Within DFT (PBEsol), MoTaW₂ (Fm-3m, #225) is found to have an elastic stiffness coefficient c44 of 111.5 GPa, a VRH Poisson's ratio of 0.308, a speed of sound (longitudinal, polycrystalline) of 5.185 km/s, a polycrystalline transverse sound velocity of 2.729 km/s and a Debye temperature from elastic constants of 360.7 K.

The (001) surface of AmI2 (P21/c) (15.2 Å film) was studied in PBEsol+U (remark: doubtful: it includes the strain energy of another functional's geometry), where its surface energy per unit area equals 0.30 J m-2.

Within HSE12, a (101) slab of Sc₄Zn (I4/mmm, #139) (9.6 Å slab) (remark: doubtful: it includes the strain energy of another functional's geometry) is found to have a surface energy per unit area of 1.44 J m-2.

The (100) surface of Sr2Cu2Zn (Immm) (6.3 Å film) was studied in DFT (PBEsol), where its N(E) within ~0.2 eV of E_F equals 0.635 states/eV per atom.